compound & case & functional & remark & result \\
\hline
gaseous MoCl(CO) & name: carbonylchloromolybdenum & ωB97M-V//ωB97X-D3(BJ) & - & Mo 4d contribution to the hole orbital after ionisation without geometry relaxation 51 %; Mo 5s contribution to the hole orbital after ionisation without geometry relaxation 39 %; Cl 3p contribution to the hole orbital after ionisation without geometry relaxation 5 %; r.m.s. radius of the orbital that loses an electron on vertical ionisation 1.6 Å \\
Cl substitution for Si at the (110) TB in MnP-type NiSi & solute replacing Si at 3.3 Å from the GB plane, coverage of 1 atom per 0.68 nm² & DFT-r2SCAN & not checked against measurements & solute segregation energy, referenced to a substitutional site in bulk NiSi (negative values favour segregation) 0.16 eV \\
Si impurity in a Σ5(001) twist boundary of FCC Rh & occupying Rh lattice sites, 1.38 solutes per nm² & r2SCAN + Landauer transport & this method missed its lab check on pure metals' clean boundaries; may not be converged & solute-induced increase in specific grain boundary resistance 0.019 fΩ m²; areal resistance 0.418 fΩ m²; ⟨R⟩, average electron reflection probability 49.9 %; Landauer G/A 1.194 ×10¹⁵ S/m² \\
neutral Ne atom interacting with a neutral Ni atom in vacuum & lowest-energy spin-unrestricted solution found & scalar-relativistic r2SCAN & - & mean-square total spin ⟨S²⟩ at a distance of 1.6 Å 2.02; mean-square total spin ⟨S²⟩ at a distance of 1.8 Å 2.01; mean-square total spin ⟨S²⟩ at a distance of 2 Å 2.01; mean-square total spin ⟨S²⟩ at a distance of 2.2 Å 2.01; mean-square total spin ⟨S²⟩ at a distance of 2.4 Å 2.01; mean-square total spin ⟨S²⟩ at a distance of 2.6 Å 2.01 \\